First-principles data

PBEsol+D3(BJ) gives NaHClBr (Cm) an electron effective mass m* of 0.81 mₑ.

rVV10 predicts that a two-dimensional structure of ordered SnPtS0.5Se3.5 (Cm) (1L) has an electron effective mass m* of 0.49 mₑ.

r2SCAN predicts that CsRbMg2P2 (P4mm) has an electron effective mass m* of 0.44 mₑ.

r2SCAN gives PbCdSTe (R3m) an electron effective mass m* of 0.20 mₑ.

HISS gives CuSiAsS (R3m) an electron effective mass m* of 0.26 mₑ.

HSE06+D3(BJ) predicts that W4SnS10 (Cm) (remark: doubtful: the gap is so narrow that the bands may be inverted) has an electron effective mass m* of 0.30 mₑ.

r2SCAN+D3(BJ) predicts that ordered InSe0.75S0.25 (Pm) has an electron effective mass m* of 0.13 mₑ.

LDA predicts that Sn2PtSe6 (R-3) has an electron effective mass m* of 0.68 mₑ.

rev-vdW-DF2 predicts that CaHgBr2 (R-3m) has an electron effective mass m* of 0.31 mₑ.

r2SCAN predicts that GeAs2Te4 (R-3m) (remark: doubtful: the gap is so narrow that the bands may be inverted) has an electron effective mass m* of 0.05 mₑ.

HISS gives a two-dimensional structure of SnZnSSe (P3m1) (3-layer slab) (remark: doubtful: the cells may differ in a second way, such as a distortion that only some of them made, so their differences needn't come from the stated change) an electron effective mass m* of 0.48 mₑ.

PBEsol predicts that Cs5H4Br (C2/m) (remark: doubtful) has an electron effective mass m* of 0.97 mₑ.

PBEsol+D3(BJ) predicts that AgGaP2S6 (C2) has an electron effective mass m* of 0.34 mₑ.

r2SCAN+SOC gives ordered Ga0.4Al0.6P0.2As0.8 (Imm2) an electron effective mass m* of 0.18 mₑ.

r2SCAN+D3(BJ) gives PtS2 (R-3m) (remark: doubtful) an electron effective mass m* of 0.50 mₑ.

BEEF-vdW predicts that Cs3Rb2AuBi2 (R-3m) has an electron effective mass m* of 0.13 mₑ.

HSEsol gives YSeF (P4/nmm) an electron effective mass m* of 0.37 mₑ.

HLE17 gives SrAg2Te2 (I4/mmm) an electron effective mass m* of 0.15 mₑ.

vdW-DF2 gives Si4PN3 (C2/m) (remark: doubtful: the gap is so narrow that the bands may be inverted) an electron effective mass m* of 0.36 mₑ.

r2SCAN+D3(BJ)-ATM predicts that ZnGa4As4S (R3m) has an electron effective mass m* of 0.08 mₑ.

r2SCAN predicts that ordered FeSi1.75Ge0.25 (Imm2) (remark: doubtful) has an electron effective mass m* of 7.67 mₑ.

PBEsol gives FrCuO (Cmcm) an electron effective mass m* of 0.58 mₑ.

r2SCAN gives Ga8N2AsP3Sb2 (C2) an electron effective mass m* of 0.09 mₑ.

r2SCAN+rVV10 gives a sheet of Ga4Se3S (C2/m) (2 layers) an electron effective mass m* of 0.27 mₑ.